When orthorhombic La3BiO4Br4 (Pmm2) is calculated with HSE, the theoretical energy band gap is 4.51 eV.
We ran r2SCAN + spin-orbit coupling on tetragonal AgGa5Te8 (P-42m) and found that its r2SCAN-calculated gap including spin-orbit effects is 0.49 eV.
We ran r²SCAN on cubic MgAg2Zn (Fm-3m) and found that its DOS at the Fermi level is 0.25 per eV per atom.
When Ti2Ta3Ge3 (P63/mcm) is calculated with r²SCAN, the interband ε2 at 3 eV is 14 and the interband ε2 at 5 eV is 11.
When hexagonal La3Cr2C6 (P63/m) is calculated with r²SCAN, the net magnetization is 0.00 μB per atom.
We ran r²SCAN on HfRhIrSn (I-4m2) and found that its orbital-resolved DOS at EF for Hf 5d (eV⁻¹ per Hf atom) is 0.11, its orbital-resolved DOS at EF for Rh 4d (eV⁻¹ per Rh atom) is 0.21, its orbital-resolved DOS at EF for Ir 5d (eV⁻¹ per Ir atom) is 0.17, its orbital-resolved DOS at EF for Sn 5s (eV⁻¹ per Sn atom) is 0.003 and its orbital-resolved DOS at EF for Sn 5p (eV⁻¹ per Sn atom) is 0.087.
When monoclinic Zr4Ir3Pt (Pm) is calculated with r²SCAN, the volume per atom is 18.6 A^3/atom.
We ran r²SCAN on orthorhombic ZrTaB2 (Amm2) and found that its avg. Bader vol. (Zr) is 12.6 Å³, its avg. Bader vol. (Ta) is 15.3 Å³ and its avg. Bader vol. (B) is 10.7 Å³.